[rev-vdW-DF2] amorphous SiO2 with a surface OH density of 4.1 nm⁻², band of the Hf-N stretch of N bonded to two C and Hf (mixed with the rock of CH3 bonded to C; skeletal bend at N bonded to two C and Hf; the higher in wavenumber of 2 such; one mode per cell) at the reacting site before the step O-H* + O-Hf(NEtMe)3* → (O)2Hf(NEtMe)2* + HNEtMe (earlier: Hf(NEtMe)4 binds at O-H and loses NEtMe as HNEtMe), 1.5 nm² cell (remark: such values missed their lab check in r2SCAN+rVV10; one small patch, and a learned potential made the glass): ω_harm = 569 cm-1
[DFT-PBEsol] polar o-phase (Pca21) Hf0.5Zr0.5O2 containing uncompensated O vacancies at a site concentration of 1.56%, (001) film at -2% biaxial strain, one quasi-random Hf16Zr16O63 cell (remark: not checked against measurements): a-axis lattice parameter = 5.136 Å, unit-cell edge b = 4.934 Å, c-axis lattice constant = 5.119 Å
[LAK ΔSCF on r²SCAN geometries] a-InGaZnO4 (cooling rate 3 K/ps), Zn atom (with a share of the trapped electrons; neighbours O at 2.01, 2.01 and 2.01 Å; nearest metal In at 2.57 Å; 4.3 Å from the defect) at interstitial H (charge -1; as a hydroxyl; nearest metals Ga at 2.4 Å, In at 2.4 Å, Zn at 2.4 Å, In at 2.7 Å and Ga at 3.4 Å) (remark: not checked against measurements; a learned potential made the glass; metals trap two of the electrons, and in HSE06 such forms are almost never as stable as charge +1; includes a lasting rearrangement of the glass; without the cell's charged background, about 0.2 eV higher per unit of positive charge): Zn 2p binding energy relative to the average for zinc in the defect-free film = -0.03 eV
[PBE0-D3(BJ)/SMD//B3LYP-D4] the aqueous oxidation of the Si-Si bond of SiH2F-SiH3 (a cluster model of silicon) by H2O2, 3 further explicit waters, etchant at 1 mol/L, multistep oxidation (remark: this method missed its lab check): overall free-energy barrier ΔG‡ (25 °C, largest climb from the reactants or any earlier minimum) = 75.2 kJ/mol, log10 of the pseudo-first-order Eyring rate constant per bond in s⁻¹ at 25 °C and 1 mol/L etchant = -0.4
[DFT-HSE06] wurtzite ZnO [P63mc], N on O's site next to a vacancy of O, charge 0, spin 1/2, about Cs symmetry, nucleus: N with 4 Zn at 1.87 to 1.96 Å, part of the defect, 4.55 Å from the atom with the most spin (remark: this charge is never the stable one): isotropic hyperfine parameter A_iso of ¹⁴N = 9.87 MHz, ¹⁴N anisotropic hyperfine constant b (A∥ = a + 2b) = 3.57 MHz, ¹⁴N quadrupole coupling constant e²qQ/h = 0.98 MHz, quadrupole asymmetry parameter = 0.29, site spin magnetisation (Voronoi-cell integration) = 0.071 electrons, l = 0 projected spin population in the atom's PAW sphere = 0.004 electrons
[ωB97X-D3(BJ)] reactant complex of the gas-phase reaction Hf(N(CH3)2)3Cp + SiH3NHSiH3 → Hf(N(SiH3)2)(N(CH3)2)3 + CpH, singlet; second reactant: a molecular model of an imide bridge; surface modeled: silicon nitride: d(H–C) for the bond formed by the reaction = 3.06 Å, MBO(H–C) for the bond formed during the reaction = 0.00
[DFT-r2SCAN] amorphous Ga-Zn-O with Ga:Zn = 1:5, Ga atom (with a share of the trapped electrons; neighbours O at 1.90, 1.93 and 1.97 Å; nearest metal Zn at 2.41 Å; 2.93 Å from the defect) at an O vacancy holding one H (charge -1; as H on metal; the missing O was bonded to 1 Ga and 2 Zn; nearest metals Zn at 1.8 Å, Zn at 2.1 Å, Zn at 2.7 Å, Zn at 2.7 Å and Ga at 2.9 Å) (remark: such values missed their lab check; a learned potential made the glass; metals trap two of the electrons, and in HSE06 such forms are almost never as stable as charge +1): NQCC C_Q for Ga-71 = 36.0 MHz, η (EFG) = 0.48
[r²SCAN on r²SCAN+rVV10 geometries] t-PbTi0.500Zr0.500O3, 180° domain wall, (100) wall plane, one random arrangement of 180 sites (remark: not checked against measurements; the walls aren't all flat): EDW = 126 mJ/m², mean areal energy barrier for flat-wall motion over one step = 32 mJ/m²
[transition-state theory on ωB97M-V//r²SCAN+rVV10] (OH + H)/Si(100)-(2×1) (1 OH and 1 H per dimer, all OH on the same side of the row), reaction O-H* + HfCl4 → O-HfCl3* + HCl, 1.18 nm² cell, gas at 10 Pa (remark: r2SCAN+rVV10 missed its lab check on sticking probabilities): Arrhenius activation energy of the reaction from the adsorbed state at 250 °C = 0.70 eV, log10[k(250 °C)/s⁻¹] for the adsorbed precursor state reacting = 5.8, log10 of the reverse rate constant in s⁻¹ at 250 °C = 11.2, log10 of the reaction probability at 250 °C = 0.0
[DFT-r2SCAN] Cu3Pt [#221], superlattice extrinsic SF lying in the (111) plane, with a shift of 1/3[-1-12] on each of two neighbouring planes (remark: rough): excess volume per unit fault area, ΔV/A = -0.04 Å
[r²SCAN on r²SCAN+rVV10 geometries] Mo(110), with half a layer of O in threefold hollows (2×1), intact adsorbed acetylacetone (enol), coverage 0.89 per nm² (remark: at best metastable, as a reacted form is lower): Φ (with adsorbate) = 3.73 eV
[DFT-r2SCAN] Al at the coincidence interface of Rh(111) with Al-terminated α-Al2O3(0001), substituting on the most compressed Rh site, one solute atom per 0.75 nm², matched at 3:1 surface cells, rotated by 30°, Al2O3 strained by -2.2% and -2.2% (remark: not checked against measurements; an idealized interface, with no sites tried inside the Al2O3; the cell's two interfaces act on each other across the thin layer; the host has moments that may be an artifact): energy change on moving the solute from a substitutional site in bulk Rh to the segregation site = -0.05 eV
[optB88-vdW//r²SCAN+rVV10] amorphous Si3N4 film surface with NH2 and NH site densities of 4.3 and 4.3 nm⁻², respectively, reaction N-H* + Hf(NMe2)4 → N-Hf(NMe2)3* + HNMe2 (Hf(NMe2)4 = tetrakis(dimethylamido)hafnium) at a full inhibitor layer of trichloro(propyl)silane (bound by Si(nPr)Cl3 + H* → SiC3H7Cl2* + HCl; 2.6 per nm²), 1.16 nm² cell (remark: not checked against measurements; an unconfirmed saddle; its edge-sharing tetrahedra may be unusually reactive; one patch of a glass that a learned potential made; the slab has a lower form): ΔE‡ relative to the separated reactants = 1.47 eV, ΔE‡ (from the adsorbed state) = 2.56 eV, inhibitor-induced shift in transition-state energy (inhibited minus uninhibited surface, each at its best site) = 2.41 eV
[r²SCAN+rVV10] Rh(111) with an adatom, reaction Rh* + 2 HCOOH(g) → Rh(HCOO)2(g) + H2(g) at the added Rh atom (originally bonded to 3 Rh), 1.55 nm² cell (remark: not checked against measurements; r2SCAN+rVV10's magnetism here may be an artefact): overall reaction energy per removed atom = 1.40 eV
[r²SCAN+rVV10] Al/Gd co-doped HfO2 (3.12/3.12 cat.%, antipolar o-phase, Pbca) with 1.56% of its O sites vacant for charge balance, stress-free, one quasi-random Hf30AlGdO63 cell: ECN of Al = 4.9, average bond length lav of Al = 1.900 Å, ECN of Hf = 6.7, average bond length lav of Hf = 2.129 Å, ECN of Gd = 6.9, average bond length lav of Gd = 2.300 Å
[r²SCAN+rVV10] polar o-HfO2 with 3.12% of the cations replaced by Co and 1.56% of the O sites left vacant as compensation, stress-free, one quasi-random Hf31CoO63 cell, uniform polarization reversal through the tetragonal structure: average anion displacement relative to the cations = 0.542 Å, average dynamical charge per anion along the switching path = -1.94 e